Calculated properties

Al at the (114)[1-10] Σ9 STGB of bcc Mo, substituted for Mo, areal solute concentration 1.19 atoms/nm² by r2SCAN -> closest Al-Mo approach 2.58 Å, net atomic charge of the Al solute from Bader analysis 1.10 e, grain boundary expansion relative to the clean boundary, measured along the boundary normal -0.04 Å